DFT results

PBE+D3 predicts that a neutral Zn-on-Ge antisite defect in ordered ZnSn0.5Ge0.5O3 [R3] (40-atom cell, from the pure elements) (remark: doubtful: it includes the strain energy of another functional's geometry) has an E_f of 3.7 eV.

BLYP gives neutral O at an interstitial site in HfWN2 [P-6m2] (36-atom cell, from the pure elements) (remark: doubtful: it includes the strain energy of another functional's geometry) an E_f of 2.7 eV.

Experiment gives W (bcc, Im-3m) a vacancy formation energy of 3.6 eV (quenching). EAM (force field) gives the neutral vacancy in W (32-atom cell, from the pure elements) an E_f of 3.6 eV.

optB88-vdW predicts that a neutral Ru vacancy in SrRuO3 [Cmcm] (30-atom cell, from the pure elements) (remark: doubtful: it includes the strain energy of another functional's geometry) has an E_f of 2.8 eV.

DFT-PBE gives a neutral B interstitial in RhO2 [P42/mnm] (24-atom cell, O-rich) (remark: doubtful: it includes the strain energy of another functional's geometry) an E_f of -2.1 eV.

optB88-vdW gives a neutral O vacancy (site 3 of 3) in ZrTi3O8 [C222] (36-atom cell, from the pure elements) (remark: doubtful: it includes the strain energy of another functional's geometry) an E_f of 5.8 eV.

rVV10 predicts that a neutral missing Mo atom in ordered W0.5Mo0.5S0.5Te1.5 [P3m1] (24-atom cell, from the pure elements) has an E_f of 3.2 eV.

DFT (LDA) gives a neutral B-on-P antisite defect in wurtzite BP (36-atom cell, B-rich) an E_f of 2.3 eV.

DFT-PBE predicts that a neutral Hg-on-Se antisite in Cd2HgSeTe2 [P3m1] (24-atom cell, from the pure elements) has an E_f of 2.4 eV.

MACE-MPA-0 (machine-learned potential) gives a neutral missing Nb atom in TaNbO5 [Pmm2] (28-atom cell, from the pure elements) an E_f of 12.0 eV.

r2SCAN+SOC predicts that a neutral missing Nb atom in Nb2VSi6 [C222] (36-atom cell, from the pure elements) (remark: doubtful: it includes the strain energy of another functional's geometry) has an E_f of 3.9 eV.

DFT-PBEsol predicts that a neutral Co vacancy in CoNiSi4 [P4/mmm] (24-atom cell, from the pure elements) has an E_f of 3.2 eV.

Experimentally, Li (bcc, Im-3m) has a vacancy formation energy of 0.48 eV. DFT-r2SCAN predicts that a neutral Li vacancy in Li [Im-3m] (54-atom cell, from the pure elements) has an E_f of 0.6 eV.

DFT (LDA) gives a neutral missing W atom in NbWO4 [Cmmm] (24-atom cell, from the pure elements) an E_f of 1.8 eV.

DFT-PBEsol predicts that a neutral Cu interstitial in β-cristobalite SiO2 [I-42d] (under +1% of biaxial strain in the (001) plane, 24-atom cell, O-rich) (remark: doubtful: it includes the strain energy of another functional's geometry) has an E_f of 4.0 eV.

rev-vdW-DF2 predicts that a neutral Te-on-Se antisite defect in ordered Sn0.5Ge0.5Se0.5Te0.5 [R3m] (28-atom cell, from the pure elements) (remark: doubtful: it includes the strain energy of another functional's geometry) has an E_f of 0.5 eV.

DFT-PBE predicts that a neutral In-on-Y antisite defect in YInN2 [P4/mmm] (32-atom cell, from the pure elements) has an E_f of 3.9 eV.

DFT-r2SCAN predicts that a neutral Si vacancy in TaSi2 [P3212] (27-atom cell, Ta-rich) has an E_f of 1.5 eV.

DFT-PBEsol predicts that a neutral missing Pt atom in fluorite-type PtAl2 (48-atom cell, Al-rich) has an E_f of 0.9 eV.

DFT-PBEsol predicts that a neutral B-on-As antisite defect (site 1 of 3) in AlBAs2 [I2_12_12_1] (32-atom cell, from the pure elements) has an E_f of 2.2 eV.

PET-MAD-S 1.6 (machine-learned potential) predicts that a neutral Al vacancy (11-fold site) in Pt2Al3 [P-3m1] (under -0.8% of biaxial strain in the (0001) plane, 45-atom cell, Al-rich) has an E_f of 2.6 eV.

vdW-DF-cx predicts that neutral interstitial C in Nb2AlC MAX phase [P6_3/mmc] (32-atom cell, from the pure elements) (remark: doubtful: it includes the strain energy of another functional's geometry) has an E_f of 0.9 eV.

rev-vdW-DF2 predicts that a neutral missing S atom (site 3 of 4) in GeSb2S4 [R3m] (28-atom cell, from the pure elements) has an E_f of 1.7 eV.

DFT-r2SCAN predicts that a neutral Si-on-Ni antisite in NiSi [Pmmn] (32-atom cell, Ni-rich) has an E_f of 4.4 eV.